| Formula | Symmetry | System | Method | Distance between the slab's top and bottom atomic planes, not counting H [Å] | Minimum interatomic distance excluding H atoms [Å] |
|---|---|---|---|---|---|
| hexagonal-diamond germanium | P6₃/mmc | (112̄0) facet, H-terminated 12.0 Å slab | PBEsol | 9.920 | 2.437 |
| SiGe | Pmma | (100) surface, 7.9 Å film, hydrogen-capped | PBE | 5.941 | 2.359 |